Calculated properties

According to r2SCAN meta-GGA, Te substituting for Ta in M-type LuTaO4 [C2/c] (1 in 4) has a substitution energy E_sub of 8.35 eV.
At the r²SCAN+rVV10 level, a substitutional Se impurity at the S site in Ti₇As₂S₂ [Imm2] (1/6 substitution) shows an electronic density of states near the Fermi level (within about 0.4 eV) of 0.615 states/eV per atom.
According to r2SCAN meta-GGA, a neutral vacant O site in Sr₂ScRuO₆ [R3̄] (30-atom supercell) (remark: not the ground state) has a mean outward relaxation of the nearest neighbours around the defect of 0.079 Å and a greatest distance moved by any host atom of 0.441 Å.
According to DFT (PBEsol), a substitutional O impurity at the N site (next to 3 Mo and 3 Zr) in ZrMoN₂ [Pnma] (1/16 substitution) has a substitution energy E_sub of -1.15 eV.
At the r2SCAN meta-GGA level, a substitutional Cu impurity at the Ni site (site 3 of 4) in MnFe₂Ni₃ [P4/mmm] (16.7% Cu-doped) shows an electronic density of states near the Fermi level (within about 0.4 eV) of 0.612 states/eV per atom, a spin polarization P close to the Fermi level of -32.02 %, a net spin magnetization integrated over the cell of 21.14 μ_B and a largest local spin magnetic moment μ_spin of 3.425 μ_B.
At the HSE06 hybrid DFT level, the (100) surface of CsNaSb [I4/mmm] (5.5 Å film) (remark: doubtful: this k-mesh is coarse for a metal) shows a conduction band minimum below the vacuum level of 1.40 eV.
At the MS-B86bl level, the HfN(101̄0) surface [P6₃/mmc] (d_slab = 8.1 Å) (remark: doubtful) shows an electronic density of states near the Fermi level (within about 0.2 eV) of 0.331 states/eV per atom.
At the DFT (PBEsol) level, neutral interstitial H in Pt₅AgSi [P4/mmm] (28-atom supercell) shows an electronic density of states near the Fermi level (within about 0.4 eV) of 0.682 states/eV per atom.
According to r²SCAN+rVV10, the B20 NiSi(001) surface (d_slab = 4.5 Å) has a work function φ of 4.85 eV. As measured, NiSi (Pnma) has a work function of 4.82 eV.
According to r2SCAN meta-GGA, a sheet of NbW₂S₃Te₃ [Cm] (3-layer-thick film) (remark: doubtful) has a work function φ of 5.01 eV.
According to PET-MAD-S 1.6 (machine-learned potential), BaMgF₄ [Cmc2₁] has a ΔEf of -4.05 eV atom⁻¹.
According to MEAM (force field), Mn₃Fe₅ [Pmm2] has an average volume per atom of 12.0 Å³ per atom.